chalcopyrite cadmium tin diphosphide in I-42d by an estimate of the branch point (r2SCAN) -> E_CNL − E_V 0.31 eV